r2SCAN run on Ti4GeSi7 (space group No. 2), In in dilute solid solution (remark: it replaces Si) finished: heat of solution ΔH_sol at the solubility limit = 1.07 eV, misfit volume ΔV = 9.5 Å³ per solute atom
r2SCAN run on Hf2AlSi2 (space group No. 71), Rh in dilute solid solution (remark: it replaces Al) finished: heat of solution ΔH_sol at the solubility limit = 0.33 eV, misfit volume ΔV = -1.7 Å³ per solute atom
r2SCAN run on Ru2B3 (space group P63/mmc), dilute Si solute (remark: it replaces B) finished: heat of solution ΔH_sol at the solubility limit = 1.48 eV, misfit volume ΔV = 8.0 Å³ per solute atom
r2SCAN run on purple plague (AuAl2) (space group No. 225), S in dilute solid solution (remark: it replaces Au) finished: heat of solution ΔH_sol at the solubility limit = 1.84 eV, misfit volume ΔV = 0.0 Å³ per solute atom
r2SCAN run on L12 Mn3Ge (space group No. 221), Mo in dilute solid solution (remark: it replaces Mn) finished: heat of solution ΔH_sol at the solubility limit = 0.42 eV, misfit volume ΔV = 5.6 Å³ per solute atom
r2SCAN run on Li15Pd4 (space group No. 220), Bi in dilute solid solution (remark: it replaces Pd) finished: heat of solution ΔH_sol at the solubility limit = 0.50 eV, misfit volume ΔV = 18.7 Å³ per solute atom
r2SCAN run on gamma-TiAl, Ga in dilute solid solution (remark: it replaces Al) finished: heat of solution ΔH_sol at the solubility limit = 0.07 eV, misfit volume ΔV = -1.6 Å³ per solute atom
r2SCAN run on Pt2Sn3 (space group No. 194), Al in dilute solid solution (remark: it replaces Sn) finished: heat of solution ΔH_sol at the solubility limit = 0.18 eV, misfit volume ΔV = -8.5 Å³ per solute atom
r2SCAN run on β-ZrSi, Mn in dilute solid solution (remark: it replaces Zr) finished: heat of solution ΔH_sol at the solubility limit = 0.92 eV, misfit volume ΔV = -4.0 Å³ per solute atom, magnetic moment of the solute atom = 3.8 μB
r2SCAN run on SrPdIn2 (space group Cmcm), dilute La solute (remark: it replaces Sr) finished: heat of solution ΔH_sol at the solubility limit = 0.07 eV, misfit volume ΔV = -1.8 Å³ per solute atom
r2SCAN run on Ti4ON3 (space group No. 221), Al in dilute solid solution (remark: it replaces Ti) finished: heat of solution ΔH_sol at the solubility limit = 1.64 eV, misfit volume ΔV = -2.0 Å³ per solute atom
r2SCAN run on marcasite-type CoSe2, dilute substitutional N impurity at the Se site (NSe) finished: heat of solution ΔH_sol at the solubility limit = 2.66 eV, misfit volume ΔV = -14.7 Å³ per solute atom, magnetic moment of the solute atom = -0.3 μB
r2SCAN run on Zr5Te4 (space group No. 87), Zn in dilute solid solution (remark: it replaces Zr) finished: heat of solution ΔH_sol at the solubility limit = 1.17 eV, misfit volume ΔV = -7.7 Å³ per solute atom
r2SCAN run on half-Heusler NiZnSb, Sn in dilute solid solution (remark: it replaces Sb) finished: heat of solution ΔH_sol at the solubility limit = 0.09 eV, misfit volume ΔV = -0.1 Å³ per solute atom
r2SCAN run on NaCl-type MnN, dilute substitutional La impurity at the Mn site (LaMn) finished: heat of solution ΔH_sol at the solubility limit = 3.26 eV, misfit volume ΔV = 20.3 Å³ per solute atom
r2SCAN run on beta-V3S, dilute substitutional Y impurity at the vanadium site (Y_V) finished: heat of solution ΔH_sol at the solubility limit = 3.86 eV, misfit volume ΔV = 14.9 Å³ per solute atom
r2SCAN run on antiperovskite Ti3AlC, dilute substitutional O impurity at the C site (OC) finished: heat of solution ΔH_sol at the solubility limit = 0.65 eV, misfit volume ΔV = -3.3 Å³ per solute atom
r2SCAN run on WC-type MoP, La in dilute solid solution (remark: it replaces Mo) finished: heat of solution ΔH_sol at the solubility limit = 4.94 eV, misfit volume ΔV = 20.0 Å³ per solute atom
r2SCAN run on YMgAg (space group No. 189), Al in dilute solid solution (remark: it replaces Ag) finished: heat of solution ΔH_sol at the solubility limit = 0.06 eV, misfit volume ΔV = 1.2 Å³ per solute atom
r2SCAN run on Ti3AlC4 (space group No. 221), Cu in dilute solid solution (remark: it replaces C) finished: heat of solution ΔH_sol at the solubility limit = 1.31 eV, misfit volume ΔV = 9.4 Å³ per solute atom
r2SCAN run on CoFe2Se4 (space group No. 12), Cu in dilute solid solution (remark: it replaces Co) finished: heat of solution ΔH_sol at the solubility limit = 0.51 eV, misfit volume ΔV = 2.1 Å³ per solute atom
r2SCAN run on BaIr2Si2 (space group No. 14), Ga in dilute solid solution (remark: it replaces Si) finished: heat of solution ΔH_sol at the solubility limit = 0.00 eV, misfit volume ΔV = 4.0 Å³ per solute atom
r2SCAN run on L10 MnIr (space group P4/mmm), dilute In solute (remark: it replaces Ir) finished: heat of solution ΔH_sol at the solubility limit = 0.20 eV, misfit volume ΔV = 8.1 Å³ per solute atom
r2SCAN run on MnCu3 (space group No. 221), Al in dilute solid solution (remark: it replaces Mn) finished: heat of solution ΔH_sol at the solubility limit = -0.18 eV, misfit volume ΔV = -1.5 Å³ per solute atom
r2SCAN run on L10 NiPt, As in dilute solid solution (remark: it replaces Ni) finished: heat of solution ΔH_sol at the solubility limit = 0.81 eV, misfit volume ΔV = 5.3 Å³ per solute atom
r2SCAN run on Nb3VS6 (space group No. 182), dilute substitutional F impurity at the S site (F_S) finished: heat of solution ΔH_sol at the solubility limit = 1.27 eV, misfit volume ΔV = -2.7 Å³ per solute atom
r2SCAN run on Nb3B4 (space group No. 71), Al in dilute solid solution (remark: it replaces Nb) finished: heat of solution ΔH_sol at the solubility limit = 0.95 eV, misfit volume ΔV = -2.8 Å³ per solute atom
r²SCAN+rVV10 run on pyrite-type PtBi2 (space group Pa-3), dilute Mn solute (remark: it replaces Pt) finished: heat of solution ΔH_sol at the solubility limit = 1.10 eV, misfit volume ΔV = 3.0 Å³ per solute atom, magnetic moment of the solute atom = 3.8 μB
r2SCAN run on Ti3SiC2 MAX phase, Cu in dilute solid solution (remark: it replaces Si) finished: heat of solution ΔH_sol at the solubility limit = 0.54 eV, misfit volume ΔV = 1.9 Å³ per solute atom
r2SCAN run on NiPtZn3Sn2 (space group P63/mmc), dilute Si solute (remark: it replaces Zn) finished: heat of solution ΔH_sol at the solubility limit = 0.60 eV, misfit volume ΔV = -0.3 Å³ per solute atom
r2SCAN run on SrRuO3 (space group No. 140), Pt in dilute solid solution (remark: it replaces Ru) finished: heat of solution ΔH_sol at the solubility limit = 1.05 eV, misfit volume ΔV = 2.2 Å³ per solute atom
r2SCAN run on NaLuPd6O8 (space group No. 200), Ti in dilute solid solution (remark: it replaces Lu) finished: heat of solution ΔH_sol at the solubility limit = 2.29 eV, misfit volume ΔV = -2.0 Å³ per solute atom